First-principles data

| Crystal | Symmetry | Method | Formation energy [eV/atom] |
|---|---|---|---|
| SnGaAg₂Sr | No. 44 | HSE06 | -0.34 |